First-principles data

Crystal  System  Functional  d(C_ads–Ru_surf), shortest [angstrom]  d(H_ads–Ru_surf), shortest [angstrom]  Maximum C–H bond distance in the adsorbate [angstrom]  C–C bond length in the adsorbate [angstrom]
C2H5/Ru(0001) (methylcyclopentadienyl precoverage 1.9 nm⁻²)  slab cell with a surface area of 1.59 nm²  rev-vdW-DF2  2.18  1.93  1.17  1.54